DFT results

## YMnC2 (Cmcm, no. 63), spins parallel
DFT-LDA results
theoretical electronic band gap: 0.00 eV

## Zr5Fe (C2/m, no. 12)
SevenNet-l3i5 (machine-learned potential) results
mean atomic volume: 21.2 A^3/atom